According to r2SCAN+rVV10, triclinic C$_{10}$H$_{14}$CdN$_8$O$_2$ (P$\bar{1}$) has a 4d orbital population per Cd atom (occupied states) of 9.9, a barycentre of the filled part of the Cd 4d band referenced to the valence band edge E$_v$ of -6.23 eV, a 2p orbital population per C atom (occupied states) of 2.5, a barycentre of the filled part of the C 2p band referenced to the valence band edge E$_v$ of -4.78 eV, a 2p orbital population per O atom (occupied states) of 4.7 and a barycentre of the filled part of the O 2p band referenced to the valence band edge E$_v$ of -3.09 eV.